[DFT-r2SCAN] Cd3Zn2TeSe4 (space group Imm2): density = 5.56 g/cm³, energy above competing phases = 31 meV/atom, cohesive energy = 2.58 eV/atom
[DFT-r2SCAN] Zr3N4 (space group C2/m): density = 6.36 g/cm³, cohesive energy = 6.94 eV/atom; vs experiment: Zr3N4 (cubic (c-Zr3N4), I-43d): density 7.15 g/cm³
[r²SCAN+rVV10] ordered GaTe0.5Se0.5 (space group R3m): density = 5.21 g/cm³, energy above competing phases = 33 meV/atom, cohesive energy = 3.32 eV/atom
[DFT-r2SCAN] HgCd4Te5 (space group I-4): density = 6.06 g/cm³, energy above competing phases = 3 meV/atom, cohesive energy = 2.10 eV/atom
[DFT-r2SCAN] CaZnSiO4·H2O (space group Cc): density = 3.35 g/cm³, energy above competing phases = -11 meV/atom, cohesive energy = 5.00 eV/atom; vs experiment: density 3.33 g/cm³ (clinohedrite)
[DFT-r2SCAN] Mn5Os3 (space group Cmmm): density = 13.04 g/cm³, cohesive energy = 5.14 eV/atom, states at Fermi level = 0.56 per eV per atom
[rev-vdW-DF2] beryllium arsenide (space group Ia-3), no spin: density = 3.96 g/cm³
[DFT-r2SCAN] Ir17La27Mg (space group P1): density = 9.59 g/cm³, energy above competing phases = 40 meV/atom, cohesive energy = 5.78 eV/atom, states at Fermi level = 0.80 per eV per atom
[r²SCAN+rVV10] Sc5Se7 (space group C2/m): density = 4.90 g/cm³, energy above competing phases = 58 meV/atom, cohesive energy = 5.25 eV/atom, states at Fermi level = 0.24 per eV per atom
[OFR2] NiIrSi (space group Pnma): density = 12.84 g/cm³, states at Fermi level = 0.65 per eV per atom
[DFT-r2SCAN] O14SnTi3Y4 (space group R-3m): density = 5.31 g/cm³, energy above competing phases = 10 meV/atom, cohesive energy = 6.79 eV/atom
[r²SCAN+U] CrO8VW2 (space group Cmmm): density = 7.67 g/cm³, energy above competing phases = -1 meV/atom
[DFT-r2SCAN] orthorhombic B12C2Mg: density = 2.72 g/cm³, energy above competing phases = -37 meV/atom, cohesive energy = 6.28 eV/atom
[DFT-r2SCAN] AlMnSi (space group I4/mmm): density = 4.55 g/cm³, energy above competing phases = 177 meV/atom, cohesive energy = 3.97 eV/atom, states at Fermi level = 0.61 per eV per atom
[DFT-r2SCAN] AgCuGeHgTe4 (space group I-4): density = 6.52 g/cm³, energy above competing phases = -1 meV/atom
[r²SCAN+rVV10] Al8Cu4Ho (space group I4/mmm): density = 5.48 g/cm³, energy above competing phases = -9 meV/atom, states at Fermi level = 0.25 per eV per atom
[r²SCAN+rVV10] SeTa2Te2 (space group C2/m): density = 9.29 g/cm³, energy above competing phases = 12 meV/atom, cohesive energy = 5.45 eV/atom, states at Fermi level = 0.33 per eV per atom
[r²SCAN+rVV10] CdPd3S4 (space group P4_2/m): density = 6.21 g/cm³, energy above competing phases = 101 meV/atom, cohesive energy = 3.81 eV/atom
[r²SCAN+rVV10] HfNbO4 (space group I4_1md): density = 7.59 g/cm³, energy above competing phases = 95 meV/atom, cohesive energy = 7.40 eV/atom
[DFT-r2SCAN] C3Nb2Ti (space group C2/m): density = 6.85 g/cm³, energy above competing phases = -2 meV/atom, cohesive energy = 7.51 eV/atom, states at Fermi level = 0.31 per eV per atom
[DFT-r2SCAN] Sc3S4 (space group C2/m): density = 3.10 g/cm³, energy above competing phases = -12 meV/atom, cohesive energy = 5.62 eV/atom, states at Fermi level = 0.30 per eV per atom
[DFT-r2SCAN] Sc4Pd2In5 (space group P2/m): density = 6.84 g/cm³, energy above competing phases = 32 meV/atom, cohesive energy = 3.96 eV/atom, states at Fermi level = 0.58 per eV per atom
[r²SCAN+rVV10] wolframite indium tantalate (space group P2/c): density = 8.29 g/cm³, energy above competing phases = -62 meV/atom, cohesive energy = 6.38 eV/atom
[DFT-r2SCAN] melilite-type Ca2Ge2MgO7: density = 3.67 g/cm³, energy above competing phases = 54 meV/atom, cohesive energy = 5.37 eV/atom